| Crystal | System | Functional | d(Sn–Si) at the TS (bond formed) [Å] | d(H–Si) at the TS (bond formed) [Å] | Transition-state interatomic distance of the Sn–H bond broken in the reaction [Å] | Lower bound on the imaginary frequency of the transition state [cm-1] |
|---|---|---|---|---|---|---|
| bare Si(001)-2×1 surface | reaction SnH4(g) → SnH3* + H* (dissociative adsorption) at neighbouring atoms of two dimers in one row (bare Si and bare Si), 2.36 nm² cell | r2SCAN+rVV10 | 3.39 | 1.67 | 1.91 | 52 |